Simulation summary

Task: estimate the PET-OMat-S (machine-learned potential) result for the (110) Ag1 Au2 In1 Mg2 Y3 surface in Amm2 (film thickness 7.7 Å).
Answer: E_surf 1.03 J/m²

Task: estimate the HSE06 result for Ag2 Al1 Ga1 Se4 in Pc.
Answer: average electron effective mass 0.15 m_e

Task: estimate the r2SCAN+D3(BJ) result for silicon substituting for selenium (site 4 of 4) in 4Ha-NbSe2 (x_Si = 3.12%) (remark: doubtful: the cells may differ in a second way, such as a distortion that only some of them made, so their differences needn't come from the stated change).
Answer: near-Fermi-level density of states (DOS, window half-width ≈ 0.4 eV) 0.607 states/eV per atom

Q: What does PBEsol give for the (100) surface of FeNbGe2 in P4/nmm (5.4 Å film)?
A: The vacuum work function is 4.41 eV.

Q: What does PBEsol give for a neutral missing uranium atom in Cu4 Pd1 U1 in F-43m (supercell of 24 atoms)?
A: The average outward relaxation of the first-neighbor shell around the defect is -0.020 Å and the largest displacement magnitude among host-lattice atoms is 0.125 Å.

Q: What does MACE-MPA-0 (machine-learned potential) give for Ga5 In1 S4 Se2 in Cm (remark: doubtful: it includes the strain energy of another functional's geometry)?
A: The E_f is -0.60 eV per atom.

Task: estimate the r2SCAN result for Cd2 Pb4 S1 Se4 Te1 in C2.
Answer: average electron effective mass 0.18 m_e

Q: What does PBEsol give for MgSiPAs in Cc?
A: The average electron effective mass is 0.35 m_e.

Q: What does HSE06 give for the (010) surface of MgCN2 in Pnma (8.1 Å film)?
A: The E_surf is 0.71 J/m².

Task: estimate the r2SCAN+SOC result for a neutral Sb vacancy (8-fold site) in SrZnSb2 in P4/nmm (32-atom cell, from the pure elements) (remark: doubtful: it includes the strain energy of another functional's geometry).
Answer: formation energy E_f 1.20 eV

Task: estimate the r2SCAN result for the (001) Ba1 S3 Te1 surface in Pnma (film thickness 11.0 Å).
Answer: VBM depth below vacuum 5.07 eV

Task: estimate the PBEsol+DMFT result for Co2 Ni1 Pd1 in Pmm2.
Answer: calculated electronic band gap 0.00 eV

Q: What does PBEsol give for Ba2 Pd1 Pt1 in P2_1/m (remark: without LO-TO splitting)?
A: The highest optical phonon frequency at Γ is 121 cm-1.

Q: What does r2SCAN give for Cs3RbKNaAs2 in P3m1?
A: The alloy formation enthalpy from the P-6m2 parent compounds Rb4KNaAs2 and Cs4KNaAs2 is 3.297 meV/atom.

Task: estimate the r2SCAN result for Al1 Ru2 Ti1 in P4/mmm.
Answer: near-Fermi-level density of states (DOS, window half-width ≈ 0.4 eV) 0.589 states/eV per atom

Q: What does PBEsol give for the (11-20) In5 N1 P2 Sb2 surface in R3m (film thickness 8.4 Å)?
A: The VBM depth below vacuum is 4.92 eV.

Q: What does r2SCAN give for Pt substituting for In in chalcopyrite CuInSe2 in I-42d (1 in 8)?
A: The calculated E_LUMO − E_HOMO is 0.000 eV.

Task: estimate the TASK result for the (110) surface of Fr2TeS2 in Cmc21 (6.4 Å film).
Answer: VBM depth below vacuum 3.11 eV

Q: What does PBEsol give for Cr substituting for Fe in Fe4PtPd in F-43m (1 in 16) (remark: doubtful)?
A: The cell parameter a is 6.661 Å, the mean dopant-site bond length (CN = 6) is 2.337 Å and the relative change in volume per atom is 0.315 %.

Task: estimate the EAM (force field) result for Co1 Cu1 Pt2 in R-3m.
Answer: lowest optical-branch frequency at the BZ center (negative for an imaginary mode) 51.48 cm-1

Q: What does PBEsol give for Co2 In1 Ni2 Sb1 in P-6m2 (remark: not the ground state)?
A: The E_f is 0.03 eV per atom.

Q: What does r2SCAN give for C8 Mg7 N16 Y1 in P2/m (distant dopant pair)?
A: The shortest Y···Y pair distance d_min is 6.118 Å.

Q: What does PET-OMat-S (machine-learned potential) give for neutral gallium on the aluminum site (site 3 of 4) in Al4 As1 Ga2 Sb5 in P3m1 (36-atom supercell, referenced to the pure elements)?
A: The formation energy E_f is 0.19 eV.

Q: What does r2SCAN give for neutral aluminum on the carbon site (next to 6 Ti) in Al2 C2 Ti3 W1 in P3m1 (supercell of 32 atoms)?
A: The near-Fermi-level density of states (DOS, window half-width ≈ 0.4 eV) is 0.437 states/eV per atom.